Calculated properties

Calculations on Ga₅N₂P₃ (R3m) with PET-OMat-S (machine-learned potential) yield a bulk modulus of 91 GPa.

Calculations on Nb₅Mn (P4/mmm) (+2% [100] uniaxial strain) with DFT (r2SCAN) yield a density of states within about 0.2 eV of the Fermi level of 0.938 states/eV per atom, an energy relative to the unstrained cell of 3.641 meV/atom and a uniaxial stress, positive in tension of 3.539 GPa.

Calculations on NaRuO3 (P21/m) with DFT (r2SCAN) yield a mean distance from the Na site to its 4 nearest neighbours of 2.404 Å.

Calculations on Rh2Cd3 (P-3m1) with DFT (r2SCAN) yield a volume of 18.9 Å³ per atom.

Calculations on VSn2Se6 (C2/m) (+1% uniaxial strain along [010]) with r2SCAN+D3(BJ) yield a lattice constant a of 19.72 Å, a lattice constant b of 3.742 Å, a lattice constant c of 5.917 Å, a density of 5.796 g/cm³, a mean distance to the nearest neighbour of 2.613 Å and a shortest distance from V to its first shell of neighbours of 2.540 Å.

With hybrid DFT (HSE06), we obtain for thortveitite-type In₂Si₂O₇ (under 10 GPa pressure) a theoretical band gap of 5.06 eV.

Calculations on Ti₄CN₃ (Cmmm) with DFT-PBEsol yield a density of states within about 0.2 eV of the Fermi level of 0.360 states/eV per atom.

Calculations on ZnTa₄In₅ (P4/mmm) with DFT (LDA) (remark: doubtful: it includes the strain energy of another functional's geometry) yield a formation energy of 0.23 eV per atom.